First-principles data

## rhombohedral GeSi3 (R3m, #160), (11-20)-oriented surface, H-capped slab of thickness 11.6 Å
PBE results
conduction band minimum below the vacuum level: 3.53 eV

## tetragonal Bi2O2Se (I4/mmm, #139), (101)-oriented surface, 7.4 Å thick film
LDA results
conduction band minimum below the vacuum level: 3.33 eV

## SiGe (R-3m), (11-20) surface, 6.0 Å film, hydrogen-capped
LDA results
conduction band minimum below the vacuum level: 3.45 eV

## Sc2AlN3 (Immm), (010) surface, 8.9 Å film
PBE results
conduction band minimum below the vacuum level: 3.14 eV

## monoclinic ZrHfS4 (P2/m, #10), two-dimensional structure, 2-layer-thick film
PBE0+D3(BJ) results
conduction band minimum below the vacuum level: 4.82 eV

## wurtzite AlAs, (10-10)-oriented surface, 10.4 Å thick film
PBEsol results
conduction band minimum below the vacuum level: 3.90 eV
measured: AlAs (F-43m): electron affinity 3.5 eV (approximate value)

## 1T-SnSe2, two-dimensional structure, 4-layer-thick film
HSE06@PBE results
conduction band minimum below the vacuum level: 5.13 eV
measured: SnSe2 (P-3m1): electron affinity 5.18 eV (n-type)

## tetragonal Al5PAs4 (I-4, #82), (100)-oriented surface, 8.9 Å thick film
LDA results
conduction band minimum below the vacuum level: 4.66 eV

## GaSe, two-dimensional structure
LDA results
conduction band minimum below the vacuum level: 4.16 eV

## tetragonal GaAlN2 (P-4m2, #115), (100)-oriented surface, 14.1 Å thick film
PBE0 results
conduction band minimum below the vacuum level: 2.64 eV

## CuPt-ordered GaAlAs2, (11-20)-oriented surface, 4.0 Å thick film
RPBE+D3 results
conduction band minimum below the vacuum level: 3.40 eV

## WMoTe4 (Pmma), sheet, 1 layer
HSE06@PBE results
conduction band minimum below the vacuum level: 3.26 eV

## AlSb, (110)-oriented film, roughly 13 angstroms thick
HSE06 results
conduction band minimum below the vacuum level: 4.02 eV

## rhombohedral TiZrHfSe6 (R3, #146), two-dimensional structure, 2-layer-thick film
rev-vdW-DF2 results
conduction band minimum below the vacuum level: 5.49 eV

## monoclinic AgAsO2 (C2, #5), (001)-oriented surface, 18.9 Å thick film
HSE06@PBE results
conduction band minimum below the vacuum level: 2.60 eV

## hexagonal Na3Sb (P6_3/mmc, #194), (0001)-oriented surface, 9.5 Å thick film
LDA results
conduction band minimum below the vacuum level: 2.51 eV
measured: Na3Sb (hexagonal, P63/mmc): electron affinity 2.5 eV (n-type photocathode)

## monoclinic ZrHf2S6 (C2/m, #12), two-dimensional structure, 1-layer slab
optB88-vdW results
conduction band minimum below the vacuum level: 5.57 eV

## Sb2Se2Te (R3m), sheet, 2 layers
PBE+D3(BJ) results
remark: doubtful
conduction band minimum below the vacuum level: 5.02 eV

## rhombohedral Y2O3 (R-3c, #167), (0001)-oriented surface, 12.7 Å thick film
PBEsol results
conduction band minimum below the vacuum level: 1.11 eV
measured: Y2O3 (Ia-3): electron affinity 1.84 eV

## rhombohedral Al2PSb (R3m, #160), (11-20)-oriented surface, 12.4 Å thick film
PBEsol results
conduction band minimum below the vacuum level: 4.31 eV

## β-GaS (P63/mmc), sheet, 1 layer
LDA results
conduction band minimum below the vacuum level: 3.87 eV

## cubic Rb2SiF6 (Fm-3m, #225), (110)-oriented surface, 6.1 Å thick film
HSE06@PBE results
conduction band minimum below the vacuum level: 1.16 eV

## rhombohedral BiSbSeTe2 (R3m, #160), two-dimensional structure, 2-layer-thick film
HSE06@PBE results
remark: doubtful
conduction band minimum below the vacuum level: 4.26 eV

## Pt2ZrHfSe8, two-dimensional structure
PBE0@PBE results
conduction band minimum below the vacuum level: 4.10 eV

## Mg2Br3Cl, sheet
PBEsol results
conduction band minimum below the vacuum level: 3.18 eV

## KInS2 (R-3m), (11-20) surface, 7.9 Å film
PBEsol results
conduction band minimum below the vacuum level: 2.76 eV

## Hg2CdMgBr8, two-dimensional structure
HSE06@PBE results
conduction band minimum below the vacuum level: 4.61 eV

## In3Ga2P4As (Imm2), (010) surface, 8.1 Å film
LDA results
conduction band minimum below the vacuum level: 4.14 eV

## hexagonal Li2Ba2CS (P-6m2, #187), (11-20)-oriented surface, 6.2 Å thick film
r2SCAN results
conduction band minimum below the vacuum level: 2.04 eV

## orthorhombic SnSiO4 (Cmmm, #65), (010)-oriented surface, 9.7 Å thick film
rev-vdW-DF2 results
conduction band minimum below the vacuum level: 5.79 eV

## rhombohedral CdSnTe2 (R-3m, #166), (11-20)-oriented surface, 8.7 Å thick film
WC results
conduction band minimum below the vacuum level: 4.29 eV

## BaCl2, (001)-oriented film, roughly 9 angstroms thick
optB88-vdW results
conduction band minimum below the vacuum level: 1.94 eV